DFT results

Crystal; Space group; Case; Functional; Remark; Result
zinc-blende GaSb; F4̄3m; substitutional rhodium on the gallium site, 1 in 16; OFR2; doubtful: the moment doesn't fit the electron count, so bands are partly filled on this k-mesh; "net spin magnetisation per cell 0.667 μB; largest atomic spin magnetic moment 0.213 μB"
Mg2CrCo3S8; R-3m; neutral Cr-on-Co antisite, 28-atom cell; Hartree-Fock; not the ground state; "net spin magnetisation per cell 9 μB; largest atomic spin magnetic moment 3.132 μB"
MoSSe; -; substitutional antimony on the selenium site in a sheet, 1 in 12; MVS; -; "net spin magnetisation per cell 1 μB; largest atomic spin magnetic moment 0.265 μB"
beta-V2O5; P21/m; Pb substituting for V (4-fold site), 1 in 8; DFT-LDA; -; "net spin magnetisation per cell 0.999 μB; largest atomic spin magnetic moment 0.493 μB"
monoclinic Ga₂Se₃; -; substitutional molybdenum on the gallium site (site 1 of 2), 1 in 12; r²SCAN+rVV10; -; "net spin magnetisation per cell 1 μB; largest atomic spin magnetic moment 0.674 μB"
PuTe₂; P4/nmm; neutral tellurium vacancy (5-fold site), 24-atom cell; HSE06 hybrid DFT; -; "net spin magnetisation per cell 41.86 μB; largest atomic spin magnetic moment 5.181 μB"
Mg₂Zn₅O₇; C2/m; substitutional silver on the zinc site (site 1 of 3), 1 in 15; r2SCAN meta-GGA; -; "net spin magnetisation per cell 1 μB; largest atomic spin magnetic moment 0.400 μB"
Mn3ZnF8; C222; neutral F vacancy (site 2 of 3), 36-atom cell; HLE17; not the ground state; "net spin magnetisation per cell 43.99 μB; largest atomic spin magnetic moment 4.728 μB"
Pb₃SnSe₄; Cmmm; substitutional bismuth on the lead site (site 2 of 2), 16.7% Bi; HSE06 hybrid DFT; doubtful; "net spin magnetisation per cell 0.000 μB; largest atomic spin magnetic moment 0.000 μB"
InGa₃Al₂N₆; P2; neutral nitrogen vacancy (next to 1 Al, 2 Ga and 1 In), 24-atom cell; r2SCAN meta-GGA; doubtful: the moment doesn't fit the electron count, so bands are partly filled on this k-mesh; "net spin magnetisation per cell 0.851 μB; largest atomic spin magnetic moment 0.133 μB"
Hf4ZrSSe9; P3m1; neutral H interstitial, 45-atom cell; rVV10; doubtful; "net spin magnetisation per cell 0.356 μB; largest atomic spin magnetic moment 0.052 μB"
Na₃Ba₃PBi₂; P31m; neutral bismuth vacancy, 27-atom cell; DFT (PBEsol); doubtful: the moment doesn't fit the electron count, so bands are partly filled on this k-mesh; "net spin magnetisation per cell 0.750 μB; largest atomic spin magnetic moment 0.036 μB"
BiTaO₄; P1̄; substitutional carbon on the oxygen site (site 2 of 8), 6.25% C; r²SCAN+rVV10; -; "net spin magnetisation per cell 2 μB; largest atomic spin magnetic moment 1.147 μB"
RhCo₄Ga₅; P4/mmm; neutral gallium vacancy (site 3 of 3), 40-atom cell; DFT (PBEsol); doubtful; net spin magnetisation per cell 0.257 μB
RbAmCO₅; P6₃/mmc; neutral carbon vacancy, 48-atom cell; LDA+U; -; "net spin magnetisation per cell 20 μB; largest atomic spin magnetic moment 3.306 μB"
pyrite-type PbO₂; -; substitutional magnesium on the lead site, 25% Mg; r2SCAN meta-GGA; -; "net spin magnetisation per cell 2 μB; largest atomic spin magnetic moment 0.340 μB"
SiO₂; C2/m; substitutional silver on the silicon site (site 2 of 3), 1 in 12; HLE16; -; "net spin magnetisation per cell 1 μB; largest atomic spin magnetic moment 0.437 μB"
Fe₂Ni₇; P3̄1m; neutral iron vacancy, 27-atom cell; HSE06 hybrid DFT; doubtful; net spin magnetisation per cell 34.35 μB
SbTeBr; C2/m; Bi substituting for Te, 1 in 12; rVV10; doubtful: the moment doesn't fit the electron count, so bands are partly filled on this k-mesh; "net spin magnetisation per cell 0.676 μB; largest atomic spin magnetic moment 0.106 μB"
wolframite-type ScTaO4; P2/c; Lu substituting for Ta, 25% Lu; LAK; -; "net spin magnetisation per cell 2 μB; largest atomic spin magnetic moment 0.556 μB"
MgSnN₂; I4̄2d; substitutional gallium on the tin site, 1 in 8; LAK; doubtful: the moment doesn't fit the electron count, so bands are partly filled on this k-mesh; "net spin magnetisation per cell 0.627 μB; largest atomic spin magnetic moment 0.088 μB"
Ca2Al2O5; Fmmm; Zn substituting for Al (4-fold site), 1 in 8; r2SCAN meta-GGA; doubtful: the moment doesn't fit the electron count, so bands are partly filled on this k-mesh; "net spin magnetisation per cell 0.778 μB; largest atomic spin magnetic moment 0.090 μB"
TiMo₃S₇Te; P3m1; neutral interstitial oxygen, 36-atom cell; rVV10; -; "net spin magnetisation per cell 0.000 μB; largest atomic spin magnetic moment 0.000 μB"
LiSr₃TaO₆; R3̄c; neutral tantalum vacancy, 44-atom cell; TASK; -; "net spin magnetisation per cell 5 μB; largest atomic spin magnetic moment 0.562 μB"